| Formula | Space group | Theory | Result |
|---|---|---|---|
| Cs2K2IrO6 | C2/m | r2SCAN | average net Bader charge per Cs atom 0.87 e; average net Bader charge per K atom 0.85 e; average net Bader charge per Ir atom 2.55 e; average net Bader charge per O atom -1.00 e |
| Sr3Al2SnGe | Imm2 | r2SCAN | compression modulus 41 GPa |
| La3NiGeS7 | P1 | r2SCAN | effective hole mass along a direction 3 degrees from the crystallographic b axis 11 m_0 |
| CaHfSiO5 | C2/c | HSE06 | calculated band gap E_g 6.71 eV |